Relaxed structures from a DFT study of an adlayer of CH3 on Al/Cu-terminated θ-CuAl2(101)

They can include metastable forms and reference structures, such as a clean host or a free molecule. Learned potentials proposed many of the starting structures, and made any amorphous part.

A slab (Al48C14Cu24H42), relaxed in rev-vdW-DF2 with the first 30 atoms held:
128
Lattice="12.0884 0 0 -3.0221 11.6434 0 0 0 22.5" pbc="T T F"
Al 3.979 2.763 6
Al 10.023 2.763 6
Al 0.957 6.644 6
Al 7.001 6.644 6
Al -2.065 10.525 6
Al 3.979 10.525 6
Cu 0 1.254 6.348
Cu 6.044 1.254 6.348
Cu 3.022 5.135 6.348
Cu 9.066 5.135 6.348
Cu 0 9.016 6.348
Cu 6.044 9.016 6.348
Al 0.957 3.626 6.696
Al 7.001 3.626 6.696
Al 3.979 7.507 6.696
Al 10.023 7.507 6.696
Al 0.957 11.388 6.696
Al 7.001 11.388 6.696
Al 2.065 1.235 7.896
Al 8.11 1.235 7.896
Al -0.957 5.116 7.896
Al 5.088 5.116 7.896
Al 2.065 8.997 7.896
Al 8.11 8.997 7.896
Cu 3.022 3.607 8.244
Cu 9.066 3.607 8.244
Cu 0 7.488 8.244
Cu 6.044 7.488 8.244
Cu 3.022 11.369 8.244
Cu 9.066 11.369 8.244
Al 5.04 2.106 8.549
Al -0.975 9.892 8.467
Al 5.064 9.878 8.479
Al 11.12 2.11 8.6
Al 1.964 5.91 8.559
Al 8.012 5.927 8.559
Al 3.976 7.42 9.573
Al 10.017 7.433 9.595
Al 0.979 3.598 9.777
Al 7.011 3.675 9.795
Al 0.964 11.376 9.763
Al 7.018 11.387 9.751
Cu 2.96 2.032 10.228
Cu 9.049 2.028 10.222
Cu -0.112 5.926 10.242
Cu 2.985 9.787 10.201
Cu 9.033 9.814 10.152
Cu 5.929 5.884 10.263
Al 6.911 0.501 10.396
Al 0.789 0.578 10.54
Al 3.781 4.448 10.477
Al 1.178 8.015 10.505
Al 7.152 8.059 10.504
Al 9.728 4.386 10.574
Cu 5.305 2.312 11.055
Al -0.856 9.691 11.159
Al 5.177 9.7 11.206
Cu 9.275 8.092 11.847
Cu 8.861 0.288 11.915
Cu -0.191 4.125 11.864
Cu 3.333 8 11.873
Cu 2.885 0.278 11.982
Al 1.829 5.798 12.004
Al 7.781 5.848 11.975
Al 10.909 1.816 12.063
Al 7.525 2.482 12.215
Al 7.668 10.21 12.233
Al 1.567 10.062 12.296
Al 1.671 2.528 12.374
Al -1.451 6.199 12.403
Al 4.809 6.039 12.453
Al 4.739 1.285 13.144
H 3.767 11.549 13.446
H 5.267 3.771 13.544
C 4.834 11.289 13.523
C 4.651 7.754 13.628
H 5.639 8.23 13.582
H 3.55 4.175 13.739
C -1.758 7.846 13.705
H 4.885 10.217 13.739
C -0.979 11.343 13.73
H -2.045 11.581 13.662
C 4.565 4.581 13.782
H 3.91 8.547 13.822
H -2.206 8.847 13.753
H -0.683 8.006 13.888
H -0.87 10.265 13.882
H -0.401 4.097 13.97
C -1.102 4.946 13.961
C 7.514 6.054 13.974
C 1.721 6.159 13.991
C 10.758 1.544 14.075
C 7.735 2.894 14.146
H 0.94 6.914 14.151
H 7.508 7.132 14.18
C 7.761 9.925 14.218
H 8.744 3.275 14.335
H 10.015 4.544 14.267
C 1.795 9.681 14.262
H 8.276 0.155 14.401
H 11.482 0.783 14.392
H 9.775 1.211 14.415
C 1.783 2.653 14.378
H 6.619 5.625 14.433
H 2.653 6.57 14.393
H 7.012 3.62 14.523
H 8.369 5.628 14.515
H 4.601 7.14 14.544
H 9.892 7.283 14.54
H 1.767 8.611 14.494
H 7.613 8.875 14.5
H 2.466 0.2 14.606
H 10.993 2.466 14.619
H 1.465 5.298 14.613
H 2.744 10.082 14.642
H 8.723 10.244 14.641
H 7.619 1.972 14.726
H -0.729 5.622 14.743
H 6.975 10.516 14.704
H 1.133 1.877 14.797
H 2.792 2.491 14.774
H 1.433 3.613 14.768
H 4.741 4.899 14.825
H 0.987 10.163 14.827
C 4.987 1.307 15.118
H 5.888 0.745 15.402
H 5.096 2.335 15.492
H 4.135 0.841 15.632

A slab (Al48C15Cu24H45), relaxed in rev-vdW-DF2 with the first 30 atoms held:
132
Lattice="12.0884 0 0 -3.0221 11.6434 0 0 0 22.5" pbc="T T F"
Al 3.979 2.763 6
Al 10.023 2.763 6
Al 0.957 6.644 6
Al 7.001 6.644 6
Al -2.065 10.525 6
Al 3.979 10.525 6
Cu 0 1.254 6.348
Cu 6.044 1.254 6.348
Cu 3.022 5.135 6.348
Cu 9.066 5.135 6.348
Cu 0 9.016 6.348
Cu 6.044 9.016 6.348
Al 0.957 3.626 6.696
Al 7.001 3.626 6.696
Al 3.979 7.507 6.696
Al 10.023 7.507 6.696
Al 0.957 11.388 6.696
Al 7.001 11.388 6.696
Al 2.065 1.235 7.896
Al 8.11 1.235 7.896
Al -0.957 5.116 7.896
Al 5.088 5.116 7.896
Al 2.065 8.997 7.896
Al 8.11 8.997 7.896
Cu 3.022 3.607 8.244
Cu 9.066 3.607 8.244
Cu 0 7.488 8.244
Cu 6.044 7.488 8.244
Cu 3.022 11.369 8.244
Cu 9.066 11.369 8.244
Al 2.081 5.976 8.526
Al 5.08 9.854 8.526
Al 5.093 2.067 8.579
Al 11.114 2.095 8.581
Al 8.067 5.941 8.56
Al -0.989 9.835 8.572
Al 0.978 3.609 9.673
Al 9.971 7.454 9.695
Al 0.974 11.267 9.727
Al 7.031 11.375 9.718
Al 7.037 3.563 9.792
Al 4.015 7.424 9.886
Cu 6.008 5.91 10.127
Cu -0.072 5.989 10.143
Cu 3.044 1.982 10.154
Cu 3.097 9.756 10.175
Cu 9.12 9.77 10.156
Cu 9.093 2.063 10.253
Al 10.092 4.383 10.435
Al 1.233 8.15 10.389
Al 0.753 0.633 10.506
Al 6.838 0.643 10.519
Al 4.154 4.159 10.487
Al 7.129 8.151 10.522
Al 2.026 5.715 11.383
Al 5.188 9.834 11.389
Al 7.961 5.793 11.636
Al -1.15 9.897 11.776
Cu 2.97 0.35 11.869
Cu 9.019 0.386 11.92
Cu 0.039 4.275 11.902
Cu 6.078 4.257 12.03
Al 11.064 2.005 12.146
Cu 4.343 5.976 12.115
Al 7.862 10.282 12.148
Al 5.063 1.952 12.2
Al 1.961 2.818 12.206
Al 2.106 10.678 12.196
Al 8.153 3.011 12.454
H -1.411 7.446 12.494
Cu 10.043 5.072 12.778
H 0.226 7.933 12.914
C -0.81 8.287 12.871
H 3.455 7.83 13.151
C 5.202 11.005 13.495
H 4.977 9.929 13.624
C -0.876 11.234 13.596
C 4.274 7.312 13.666
H 5.159 7.965 13.664
H -1.899 10.838 13.716
H 4.276 11.537 13.737
H 1.668 6.686 13.934
H -1.121 8.513 13.904
H 2.091 0.606 14.01
C 8.072 9.66 14.021
C 2.131 9.952 14.049
C 11.111 1.435 14.079
H 8.854 8.891 14.089
H 1.425 9.116 14.134
H -0.067 0.846 14.248
C 5.14 1.657 14.197
C 2.122 2.964 14.168
H 9.284 6.825 14.189
H -0.211 10.636 14.224
H 5.954 11.203 14.27
C 8.266 2.834 14.446
H 2.262 4.03 14.388
Al 5.378 5.533 14.352
H 7.137 9.206 14.372
H 3.113 9.576 14.353
H 10.259 0.865 14.459
H 6.092 1.18 14.467
H 4.333 1.034 14.603
H 2.948 2.416 14.628
H 1.186 2.633 14.633
Al -0.328 5.043 14.607
C 9.842 5.99 14.619
H 11.187 2.339 14.693
H 5.113 2.632 14.697
H 3.903 7.213 14.704
H 7.456 7.191 14.698
H 8.325 10.468 14.721
H 8.127 1.797 14.78
H 9.229 3.183 14.835
C 1.154 6.341 14.841
H 1.835 10.722 14.773
H 7.469 3.451 14.887
H 9.162 5.387 15.226
H -1.564 6.52 15.321
C 6.759 6.592 15.286
H 0.768 7.239 15.356
H 1.911 5.891 15.503
H 3.657 3.987 15.852
C 4.526 4.645 15.915
H 6.176 7.294 15.912
H 7.338 5.969 15.983
C -0.535 4.019 16.295
H 5.323 4.101 16.45
H 0.293 3.33 16.515
H 10.61 3.478 16.456
H 4.254 5.497 16.568
H -0.491 4.811 17.068

A slab (Al48C15Cu24H45), relaxed in rev-vdW-DF2 with the first 30 atoms held:
132
Lattice="12.0884 0 0 -3.0221 11.6434 0 0 0 22.5" pbc="T T F"
Al 3.979 2.763 6
Al 10.023 2.763 6
Al 0.957 6.644 6
Al 7.001 6.644 6
Al -2.065 10.525 6
Al 3.979 10.525 6
Cu 0 1.254 6.348
Cu 6.044 1.254 6.348
Cu 3.022 5.135 6.348
Cu 9.066 5.135 6.348
Cu 0 9.016 6.348
Cu 6.044 9.016 6.348
Al 0.957 3.626 6.696
Al 7.001 3.626 6.696
Al 3.979 7.507 6.696
Al 10.023 7.507 6.696
Al 0.957 11.388 6.696
Al 7.001 11.388 6.696
Al 2.065 1.235 7.896
Al 8.11 1.235 7.896
Al -0.957 5.116 7.896
Al 5.088 5.116 7.896
Al 2.065 8.997 7.896
Al 8.11 8.997 7.896
Cu 3.022 3.607 8.244
Cu 9.066 3.607 8.244
Cu 0 7.488 8.244
Cu 6.044 7.488 8.244
Cu 3.022 11.369 8.244
Cu 9.066 11.369 8.244
Al 1.94 5.885 8.448
Al 5.115 9.938 8.483
Al 11.004 2.02 8.569
Al 5.056 2.115 8.621
Al 7.978 5.911 8.569
Al -0.972 9.888 8.592
Al 3.981 7.516 9.419
Al 0.875 3.594 9.563
Al 9.983 7.471 9.606
Al 0.961 11.396 9.817
Al 6.939 3.584 9.933
Al 7.106 11.351 9.855
Cu 2.938 2.151 10.155
Cu 2.948 9.744 10.241
Al 7.02 0.412 10.327
Cu 8.983 1.977 10.268
Cu -0.188 5.95 10.281
Cu 9.182 9.825 10.319
Cu 5.785 5.903 10.41
Al 1.503 7.731 10.418
Al 7.241 8.098 10.408
Al 0.798 0.746 10.489
Al 9.916 4.221 10.491
Al 3.624 4.618 10.492
Al 5.166 9.567 11.177
Cu 5.165 1.846 11.312
Al 7.969 5.765 11.418
Al -0.815 10.112 11.576
Cu 3.689 6.863 11.677
Cu -0.183 4.089 11.786
Cu 8.931 0.172 11.964
Cu 9.277 7.895 11.958
Cu 3.007 0.698 12.056
Al 10.93 1.838 12.111
Al 1.784 2.874 12.339
Al 1.526 5.713 12.314
Al 7.619 10.046 12.287
Al 2.25 11.183 12.322
H -0.01 7.777 12.408
Al 7.48 1.99 12.452
H 1.376 8.882 12.498
C 0.284 8.816 12.607
Al 10.282 5.756 12.832
H 5.621 4.052 13.027
Al 5.695 6.197 13.116
H 3.897 4.73 13.192
H 3.396 8.113 13.257
H -1.704 10.484 13.449
C -1.117 11.423 13.533
C 4.324 7.646 13.632
C 4.733 4.195 13.657
H 0.089 9.003 13.671
C 8.066 0.23 13.845
H 1.126 0.509 13.774
Al 4.006 2.292 13.831
H 7.677 4.265 13.76
H 5.049 8.47 13.75
C 10.059 7.636 13.912
H -2.091 8.73 13.895
H 4.801 10.811 13.944
C 7.632 3.197 13.999
C 11 1.496 14.108
C 2.29 10.491 14.197
H 7.184 0.748 14.257
C 1.593 6.164 14.28
H -1.024 7.424 14.299
H 2.79 9.521 14.293
C 7.655 9.699 14.256
H 11.027 0.43 14.355
H 1.061 3.425 14.42
H 1.513 7.248 14.447
H -0.467 11.277 14.407
H 8.889 0.475 14.521
H 8.576 2.938 14.493
H 7.625 8.625 14.454
H 10.126 1.925 14.611
H -0.211 1.961 14.569
C 2.043 2.945 14.551
H 10.749 3.825 14.605
C 10.381 4.852 14.618
H 4.065 7.268 14.633
H 1.26 10.364 14.551
H 6.83 3.036 14.732
H 4.928 4.458 14.701
H 2.543 5.835 14.726
H 7.846 6.29 14.734
H 9.332 7.29 14.653
H 8.557 10.098 14.742
H 6.78 10.161 14.735
H 0.795 5.669 14.845
C 6.757 6.326 14.817
H 2.785 11.178 14.886
H 9.394 4.858 15.101
H 1.867 2.041 15.151
H 2.59 3.676 15.165
H -1.038 5.449 15.253
H 6.489 7.26 15.334
H 6.476 5.495 15.481
C 4.559 1.639 15.624
H 5.632 1.43 15.737
H 4.013 0.749 15.97
H 4.318 2.462 16.321

A slab (Al48C15Cu24H45), relaxed in rev-vdW-DF2 with the first 30 atoms held:
132
Lattice="12.0884 0 0 -3.0221 11.6434 0 0 0 22.5" pbc="T T F"
Al 3.979 2.763 6
Al 10.023 2.763 6
Al 0.957 6.644 6
Al 7.001 6.644 6
Al -2.065 10.525 6
Al 3.979 10.525 6
Cu 0 1.254 6.348
Cu 6.044 1.254 6.348
Cu 3.022 5.135 6.348
Cu 9.066 5.135 6.348
Cu 0 9.016 6.348
Cu 6.044 9.016 6.348
Al 0.957 3.626 6.696
Al 7.001 3.626 6.696
Al 3.979 7.507 6.696
Al 10.023 7.507 6.696
Al 0.957 11.388 6.696
Al 7.001 11.388 6.696
Al 2.065 1.235 7.896
Al 8.11 1.235 7.896
Al -0.957 5.116 7.896
Al 5.088 5.116 7.896
Al 2.065 8.997 7.896
Al 8.11 8.997 7.896
Cu 3.022 3.607 8.244
Cu 9.066 3.607 8.244
Cu 0 7.488 8.244
Cu 6.044 7.488 8.244
Cu 3.022 11.369 8.244
Cu 9.066 11.369 8.244
Al 2.09 5.973 8.531
Al -0.977 9.834 8.541
Al 5.057 9.838 8.518
Al 5.095 2.072 8.59
Al 11.129 2.087 8.589
Al 8.075 5.943 8.566
Al 1.001 3.583 9.695
Al 9.971 7.452 9.735
Al 6.983 11.372 9.687
Al 0.961 11.285 9.767
Al 7.039 3.55 9.852
Al 4.022 7.443 9.898
Cu 6.03 5.939 10.113
Cu -0.044 5.954 10.141
Cu 9.074 9.774 10.108
Cu 3.059 2.003 10.172
Cu 9.11 2.063 10.229
Cu 3.057 9.774 10.196
Al 10.133 4.361 10.414
Al 1.281 8.089 10.382
Al 6.906 0.628 10.524
Al 4.183 4.196 10.504
Al 7.121 8.229 10.541
Al 0.772 0.622 10.578
Al 5.22 9.889 11.333
Al 2.047 5.687 11.414
Al -0.962 9.875 11.396
Al 8.017 5.888 11.58
Cu 0.059 4.229 11.915
Cu 2.98 0.398 11.957
Cu 9.047 0.469 11.986
Al 5.083 2.018 12.103
Cu 6.144 4.349 12.057
Cu 4.386 6.044 12.124
Al 8.044 10.654 12.158
Al 2.189 10.842 12.248
Al 1.949 2.752 12.287
Al 11.154 1.969 12.409
Al 8.315 3.127 12.433
H -0.77 7.429 12.364
Cu 10.108 5.216 12.695
C -0.556 8.448 12.713
H 3.397 7.923 13.09
H 0.47 8.463 13.101
H 5.101 8.184 13.533
C 4.259 7.477 13.601
H -1.225 8.663 13.56
H 8.636 8.691 13.582
H 1.65 6.852 13.77
C 5.569 11.329 13.783
C -0.529 11.507 13.824
C 8.454 9.74 13.852
H 5.526 10.241 13.941
H 7.605 0.095 14.03
H 1.485 0.228 14.049
H 9.417 7.055 14.02
C 5.392 1.991 14.098
H 3.374 3.731 14.1
C 2.399 10.217 14.119
H -0.468 10.444 14.072
C 2.448 3.147 14.152
H 6.338 1.475 14.305
H 1.701 9.398 14.343
H 3.41 9.856 14.331
H 9.363 10.126 14.332
C 11.39 1.524 14.358
C 8.395 3.145 14.437
Al 5.415 5.813 14.39
H 9.341 0.083 14.478
H 3.204 0.38 14.476
H 11.449 0.444 14.538
H 5.47 3.002 14.515
Al -0.283 5.176 14.528
C 9.943 6.222 14.494
H 4.599 1.474 14.648
H 7.499 7.472 14.564
H 7.638 9.768 14.585
H 0.228 1.975 14.733
H 1.704 3.773 14.655
C 1.241 6.435 14.699
H 3.922 7.425 14.655
H 2.618 2.263 14.776
H 9.359 3.526 14.787
H 7.606 3.809 14.819
H 2.177 11.04 14.811
H 8.248 2.142 14.858
H 10.564 1.911 14.966
H 9.238 5.687 15.137
H 2.064 5.939 15.235
H -1.437 6.766 15.158
C 6.821 6.919 15.214
H 0.915 7.29 15.321
H 6.261 7.668 15.806
H 7.418 6.341 15.934
H 3.724 4.322 15.972
C 4.635 4.926 15.992
C -0.484 4.204 16.241
H 10.661 3.67 16.415
H 0.338 3.508 16.463
H 5.431 4.319 16.457
H 4.464 5.777 16.678
H -0.426 5.01 16.997

A slab (Al48C15Cu24H45), relaxed in rev-vdW-DF2 with the first 30 atoms held:
132
Lattice="12.0884 0 0 -3.0221 11.6434 0 0 0 22.5" pbc="T T F"
Al 3.979 2.763 6
Al 10.023 2.763 6
Al 0.957 6.644 6
Al 7.001 6.644 6
Al -2.065 10.525 6
Al 3.979 10.525 6
Cu 0 1.254 6.348
Cu 6.044 1.254 6.348
Cu 3.022 5.135 6.348
Cu 9.066 5.135 6.348
Cu 0 9.016 6.348
Cu 6.044 9.016 6.348
Al 0.957 3.626 6.696
Al 7.001 3.626 6.696
Al 3.979 7.507 6.696
Al 10.023 7.507 6.696
Al 0.957 11.388 6.696
Al 7.001 11.388 6.696
Al 2.065 1.235 7.896
Al 8.11 1.235 7.896
Al -0.957 5.116 7.896
Al 5.088 5.116 7.896
Al 2.065 8.997 7.896
Al 8.11 8.997 7.896
Cu 3.022 3.607 8.244
Cu 9.066 3.607 8.244
Cu 0 7.488 8.244
Cu 6.044 7.488 8.244
Cu 3.022 11.369 8.244
Cu 9.066 11.369 8.244
Al 2.011 5.914 8.523
Al -0.977 9.822 8.547
Al 5.096 2.122 8.603
Al 11.116 2.066 8.583
Al 8.082 5.992 8.562
Al 5.097 9.888 8.556
Al 0.941 3.582 9.719
Al 4.082 7.5 9.696
Al 0.956 11.315 9.745
Al 7.017 11.408 9.755
Al 7.054 3.645 9.915
Al 9.997 7.401 9.941
Cu 3.002 2.069 10.135
Cu 9.111 9.753 10.138
Cu 9.053 2.123 10.217
Cu 0.005 5.919 10.249
Cu 6.004 5.932 10.195
Cu 3.046 9.793 10.229
Al 10.042 4.457 10.3
Al 3.75 4.503 10.398
Al 7.116 8.241 10.439
Al 7.087 0.616 10.461
Al 1.56 7.837 10.491
Al 0.769 0.631 10.621
Al -0.875 9.959 11.348
Al 5.245 9.921 11.388
Al 5.068 2.058 11.529
Al 7.909 5.919 11.8
Cu 4.037 6.328 11.939
Cu 3 0.525 11.959
Cu -0.123 3.945 11.988
Cu 5.666 4.378 12
Cu 9.286 0.582 12.085
Al 1.651 5.743 12.242
Cu 10.389 5.833 12.208
Al 8.032 10.477 12.209
Al 2.321 11.075 12.219
Al 2.123 2.932 12.374
Al 9.373 3.222 12.545
H -0.276 7.698 12.538
C -0.192 8.767 12.763
Al 11.584 1.625 12.873
H 0.848 8.988 13.04
H 6.807 2.244 13.343
H 6.473 7.277 13.285
C 5.854 2.786 13.352
C 7.195 6.506 13.609
H 9.733 7.213 13.642
H -0.807 8.981 13.649
H -1.599 11.09 13.783
C -0.607 11.56 13.778
H 5.108 2.195 13.903
H 2.026 7.375 13.877
C 8.857 0.206 14.008
H 5.988 3.676 13.993
C 8.242 9.672 14.008
H 6.705 5.63 14.067
H 9.135 9.039 14.083
H 7.881 0.681 14.164
C 2.828 3.276 14.211
H 3.576 4.075 14.16
Al -0.205 5.201 14.184
H 4.701 9.088 14.184
H 7.362 9.061 14.242
C 2.543 10.841 14.176
H 5.752 10.784 14.243
H 0.103 10.864 14.229
C 1.524 6.508 14.33
Al 4.717 6.485 14.326
C 10.318 6.542 14.291
H 2.353 0.802 14.416
C 8.792 3.499 14.441
H 7.853 6.938 14.37
H 2.054 9.927 14.547
H 3.591 10.796 14.482
H 8.115 4.346 14.596
H 5.097 0.054 14.686
H 9.586 0.646 14.694
H 3.291 2.409 14.701
C -0.208 1.494 14.846
H 8.306 10.449 14.779
H 8.319 2.6 14.854
H 2.018 3.622 14.864
H 2.261 5.94 14.918
H 9.609 6.026 14.95
H -1.168 7.244 14.891
H 9.694 3.691 15.037
C 4.668 8.343 14.99
H 0.672 2.076 15.145
H 0.84 6.986 15.056
H -0.061 0.471 15.212
H 11.016 1.92 15.376
H 3.766 8.541 15.589
H 5.541 8.506 15.646
H 5.187 4.246 15.805
C 4.908 5.301 15.918
C -0.118 4.601 16.074
H -0.884 3.879 16.382
H 0.854 4.192 16.385
H 3.967 5.32 16.495
H 5.674 5.788 16.549
H -0.283 5.518 16.668

A slab (Al48C15Cu24H45), relaxed in rev-vdW-DF2 with the first 30 atoms held:
132
Lattice="12.0884 0 0 -3.0221 11.6434 0 0 0 22.5" pbc="T T F"
Al 3.979 2.763 6
Al 10.023 2.763 6
Al 0.957 6.644 6
Al 7.001 6.644 6
Al -2.065 10.525 6
Al 3.979 10.525 6
Cu 0 1.254 6.348
Cu 6.044 1.254 6.348
Cu 3.022 5.135 6.348
Cu 9.066 5.135 6.348
Cu 0 9.016 6.348
Cu 6.044 9.016 6.348
Al 0.957 3.626 6.696
Al 7.001 3.626 6.696
Al 3.979 7.507 6.696
Al 10.023 7.507 6.696
Al 0.957 11.388 6.696
Al 7.001 11.388 6.696
Al 2.065 1.235 7.896
Al 8.11 1.235 7.896
Al -0.957 5.116 7.896
Al 5.088 5.116 7.896
Al 2.065 8.997 7.896
Al 8.11 8.997 7.896
Cu 3.022 3.607 8.244
Cu 9.066 3.607 8.244
Cu 0 7.488 8.244
Cu 6.044 7.488 8.244
Cu 3.022 11.369 8.244
Cu 9.066 11.369 8.244
Al 5.053 2.049 8.555
Al 11.071 2.08 8.56
Al 2.028 5.943 8.559
Al 8.124 6.032 8.573
Al 5.069 9.839 8.573
Al -0.953 9.868 8.567
Al 7.027 3.591 9.636
Al 0.977 3.607 9.693
Al 4.038 7.392 9.687
Al 7.002 11.319 9.767
Al 0.943 11.375 9.791
Al 10.051 7.492 9.869
Cu 2.949 2.086 10.157
Cu 8.963 2.105 10.205
Cu 5.954 5.899 10.208
Cu 9.095 9.826 10.172
Cu 3.021 9.858 10.199
Cu 0.001 5.979 10.328
Al 9.969 4.416 10.447
Al 1.384 8.007 10.362
Al 7.07 8.232 10.364
Al 0.924 0.638 10.452
Al 4.421 3.968 10.473
Al 6.874 0.622 10.574
Al -0.903 10.08 11.43
Al 11.065 2.005 11.507
Al 5.181 9.77 11.488
Al 8.01 5.926 11.555
Cu 9.098 0.391 11.9
Cu 0.064 4.177 11.877
Cu 3.314 8.092 11.908
Cu 3.075 0.659 12.048
Cu 6.438 4.102 11.979
Cu 8.874 8.259 12.072
Al 2.154 10.889 12.315
Al 2.509 3.45 12.385
Al 4.339 5.791 12.385
Al 1.657 6.147 12.422
Al -1.55 6.216 12.381
Al 8.273 10.823 12.379
Al 5.232 2.015 12.604
H -0.156 7.88 12.57
Al 8.219 2.459 12.796
C -0.325 8.915 12.899
H 5.856 7.998 13.249
C 5.07 8.758 13.287
C -0.374 2.787 13.353
H 0.607 9.224 13.377
C 7.354 5.341 13.453
H 10.779 2.277 13.638
H 4.583 11.171 13.624
C 8.187 0.436 13.748
H 0.456 2.154 13.669
H 6.974 6.346 13.662
H -1.108 8.915 13.669
H 8.378 5.266 13.819
H 4.214 8.322 13.837
C 2.528 0.263 13.918
H -0.403 3.677 13.997
C 8.499 8.283 14.038
H 5.411 9.556 13.966
H 1.559 0.748 14.064
H 6.783 4.668 14.098
C 2.341 10.293 14.231
H -0.611 10.852 14.177
H 7.465 1.104 14.25
H 7.516 8.707 14.27
H 2.37 9.204 14.337
C 8.372 11.227 14.346
C 2.371 3.456 14.404
C 4.648 5.773 14.39
C -1.41 6.079 14.386
C 1.559 6.767 14.355
H 8.52 7.272 14.444
H 8.983 0.268 14.48
H 11.268 0.646 14.579
H 3.256 0.705 14.605
C 5.341 2.059 14.631
C 8.89 3.086 14.596
H 9.583 3.926 14.61
H 2.467 7.331 14.601
H 0.714 7.425 14.564
H 9.252 8.867 14.581
H 1.483 4.034 14.683
H 5.017 4.795 14.72
H -0.604 5.422 14.731
H 5.348 6.536 14.748
H 3.23 10.687 14.736
H 2.266 2.459 14.839
H -1.199 7.082 14.775
H 1.465 10.645 14.791
H 7.563 10.677 14.847
H -2.774 10.894 14.794
H 3.229 3.947 14.865
H 9.753 5.757 14.874
H 3.692 5.943 14.888
H 6.116 2.752 14.99
H 5.56 1.067 15.05
H 9.392 2.245 15.096
H 4.394 2.389 15.068
H 1.515 5.928 15.063
H 8.035 3.358 15.233

A slab (Al48C15Cu24H45), relaxed in rev-vdW-DF2 with the first 30 atoms held:
132
Lattice="12.0884 0 0 -3.0221 11.6434 0 0 0 22.5" pbc="T T F"
Al 3.979 2.763 6
Al 10.023 2.763 6
Al 0.957 6.644 6
Al 7.001 6.644 6
Al -2.065 10.525 6
Al 3.979 10.525 6
Cu 0 1.254 6.348
Cu 6.044 1.254 6.348
Cu 3.022 5.135 6.348
Cu 9.066 5.135 6.348
Cu 0 9.016 6.348
Cu 6.044 9.016 6.348
Al 0.957 3.626 6.696
Al 7.001 3.626 6.696
Al 3.979 7.507 6.696
Al 10.023 7.507 6.696
Al 0.957 11.388 6.696
Al 7.001 11.388 6.696
Al 2.065 1.235 7.896
Al 8.11 1.235 7.896
Al -0.957 5.116 7.896
Al 5.088 5.116 7.896
Al 2.065 8.997 7.896
Al 8.11 8.997 7.896
Cu 3.022 3.607 8.244
Cu 9.066 3.607 8.244
Cu 0 7.488 8.244
Cu 6.044 7.488 8.244
Cu 3.022 11.369 8.244
Cu 9.066 11.369 8.244
Al 2.078 6.021 8.539
Al 5.034 2.062 8.569
Al 11.084 2.052 8.572
Al 8.127 5.958 8.582
Al 5.003 9.816 8.613
Al -0.966 9.874 8.562
Al 0.972 3.636 9.595
Al 7.026 3.568 9.67
Al 10.056 7.494 9.787
Al 6.994 11.295 9.758
Al 0.964 11.399 9.82
Al 3.952 7.419 9.943
Cu -0.018 5.941 10.139
Cu 8.989 9.734 10.131
Cu 9.048 2.033 10.156
Cu 2.979 2.186 10.181
Cu 6.098 5.95 10.164
Cu 3.021 9.77 10.335
Al 6.985 0.546 10.438
Al 10.194 4.339 10.44
Al 6.942 8.368 10.42
Al 0.799 0.869 10.491
Al 4.036 4.501 10.463
Al 0.974 8.276 10.468
Al -0.998 10.033 11.306
Al 5.082 2.022 11.517
Al 2.032 5.937 11.53
Al 8.195 5.864 11.498
Cu 0.195 4.144 11.829
Cu 9.104 0.469 11.931
Cu 6.181 4.202 11.88
Al 4.899 9.938 11.926
Cu 2.93 0.606 11.99
Al 8.437 10.973 12.204
Al 8.607 3.253 12.314
Cu 2.81 8.184 12.374
Al 1.862 10.711 12.414
Al 11.215 2.042 12.509
H 7.386 8.423 12.511
C 6.282 8.528 12.546
Al 2.178 2.873 12.608
H 5.858 7.521 12.64
H 9.399 7.764 12.831
Cu 0.309 8.661 12.782
C 9.016 6.765 13.085
C 5.796 2.742 13.388
H 9.883 6.146 13.357
H 6.202 9.026 13.533
H 5.197 5.652 13.62
C 5.299 11.353 13.649
H 6.645 2.115 13.678
H 4.885 2.232 13.751
H -0.004 4.949 13.826
H 7.795 0.625 13.948
C 2.368 1.039 13.943
H 4.572 10.563 13.933
H 5.831 3.663 13.994
H 2.928 4.992 14.001
H 8.35 6.837 13.959
H 8.647 9.18 14.113
C 8.677 10.274 14.062
H -0.906 11.628 14.112
C 2.813 3.915 14.192
H 1.496 1.584 14.336
C 8.636 3.725 14.268
H 6.153 11.195 14.317
Al 1.306 7.209 14.435
C 2.149 11.048 14.381
C 11.136 1.859 14.532
H 9.616 4.134 14.546
H 7.875 4.492 14.475
H -2.441 10.588 14.469
H 5.698 0.343 14.599
H 3.22 1.299 14.583
H 3.744 3.556 14.643
C 5.195 6.158 14.602
Al 3.999 7.75 14.643
C 0.151 5.608 14.705
H -1.294 8.253 14.657
H 7.913 10.668 14.746
H 6.222 6.505 14.807
C -0.276 8.645 14.781
H -0.304 9.741 14.826
H 2.711 10.226 14.841
H -0.25 1.105 14.906
H 10.136 1.565 14.877
H 8.435 2.859 14.915
H 2.023 3.789 14.947
H 1.173 11.097 14.876
H -0.703 2.825 14.996
H -0.845 5.975 15.001
H 4.938 5.406 15.364
H 0.523 4.965 15.517
H 5.91 9.273 15.614
H 0.023 8.351 15.808
C 4.876 9.031 15.908
C 2.36 7.354 16.236
H 4.373 9.973 16.167
H 3.229 6.777 16.591
H 1.513 6.797 16.674
H 2.381 8.345 16.71
H 4.96 8.44 16.838
